Computed values

Formula  Symmetry  Method  Electronic part of the relative permittivity (εel)  Refractive index (RI)  Birefringence  sub-bandgap reflectance  Electronic polarizability αe [Å³ per formula unit]
orthorhombic Y2SiP4O15  P2_12_12  DFT-HSE06  2.45  1.56  0.023  0.048  24.3